the transition state of the gas-phase ligand exchange Ir(acac)(CO)2 + BH3 → IrH(CO)2 + BH2OC(CH3)(CHC(CH3)(O)) (singlet path, step 2 of 2; acac: acetylacetonate) was studied in ωB97X-D3(BJ), where its r_Ir–O (bond cleaved in the reaction) equals 2.06 Å, its Ir-O MBO (bond broken on reaction) equals 0.38, its r_B–H (bond cleaved in the reaction) equals 1.82 Å, its B-H MBO (bond broken on reaction) equals 0.21, its r_Ir–H (bond formed during the reaction) equals 1.63 Å and its Ir-H MBO (bond formed on reaction) equals 0.68.
Within HSE06, Co interstitial inside the layer of free-standing monolayer 2H-WSe2 (remark: the same atoms are lower as another defect; a hybrid suits the metal reservoir poorly; not checked against measurements) is found to have a neutral formation energy referenced to hcp Co of 3.27 eV.
Rh2YGe2 (I4/mmm) (geometry optimized at the r²SCAN level) was studied in r2SCAN + spin-orbit coupling + Boltzmann transport with a constant mean free path (remark: not checked against measurements), where its transverse ordinary magnetoresistance Δρ/ρ0 (three-axis mean, B × mean free path = 100 T·nm) equals 0.74 %, its transverse ordinary magnetoresistance Δρ/ρ0 (three-axis mean, B × mean free path = 1000 T·nm) equals 22 %, its longitudinal orbital MR ratio [ρ(B) − ρ(0)]/ρ(0) at Bℓ = 100 T nm, three-axis mean equals 0.28 % and its longitudinal orbital MR ratio [ρ(B) − ρ(0)]/ρ(0) at Bℓ = 1000 T nm, three-axis mean equals 11 %.
Within transition-state theory on rev-vdW-DF2//r2SCAN+rVV10, the reaction [C6H5N]H* + HfCl4 → [C6H5N]HfCl3* + HCl at a full inhibitor layer of aniline (bound by aniline → C6H6N* + H*; 1.4 per nm²), less one molecule per cell, on dried amorphous SiO2 with 1.4 × 10¹⁴ free OH/cm² and strained, exposed surface Si (surface cell area 1.45 nm², p = 10 Pa) (remark: not checked against measurements; an unconfirmed saddle; one patch of a glass that a learned potential made; the slab has a lower form; with estimated vibrations) is found to have a log10 of net reaction events per site per second at 150 °C, disregarding competing reactions of -8.1, a log10 of net reaction events per site per second at 250 °C, disregarding competing reactions of -6.3 and a log10 of net reaction events per site per second at 350 °C, disregarding competing reactions of -5.4.
Within HISS, a chlorine–antimony defect pair (Cl_i–Sb_Si) in diamond cubic Si (Fd-3m) (total magnetization (μB): 1 for q = +1, 0 for q = 0, metastable minimum for q = +1) (remark: it has rearranged away from the named sites; one charge is never the lowest (negative U); the pair isn't bound at some charges; such values missed their lab check) is found to have a vertical emission energy for radiative electron capture at charge state +1 of 0.57 eV, a vertical photoionization energy for electron emission from charge state 0 of 0.94 eV, a vertical emission energy for radiative hole capture at charge state 0 of 0.48 eV and an E_abs for hole photoemission to the valence band from q = +1 (vertical) of 0.85 eV.
Within GGA-PBEsol, GdScO3 with the perovskite structure (space group Pnma, unstressed, pseudo-cubic axes ordered a ≤ b ≤ c, fixed-strain monodomain response at 0 K) (remark: not checked against measurements) is found to have a c-axis relative permittivity between −1 and +1 MV/cm of 28.5, an induced polarization ΔPc (E ∥ c, 1 MV/cm) of 2.43 μC/cm² and an energy storage density at 1 MV/cm along c of 1.22 J/cm³.
Within RPBE, tin cluster containing 5 atoms, supported on tantalum(110) (not reacted with the substrate) (remark: the same calculation in r2SCAN+rVV10 missed its lab check) is found to have an energy of the heaped or upright form less the flat-lying form of 0.73 eV.
SiI adsorbed on Si-terminated NbSi2(10-12) was studied in rev-vdW-DF2 (remark: a pose with a barely broken bond is lower; some starts fell apart, so it may be short-lived), where its net Bader charge of the adsorbate equals -0.30 e, its adsorption-induced work function shift Δφ for a surface area of 1.53 nm² per adsorbate equals 0.04 eV and its highest unscaled harmonic adsorbate frequency ω_max equals 389 cm-1.